crystal, symmetry, case, method, remark, nearest-neighbor N-Hf distance (charge state -3) [Å]
monoclinic HfO2, P21/c, nitrogen at an interstitial site, HSE, the guest may have taken a host atom's site, 2.08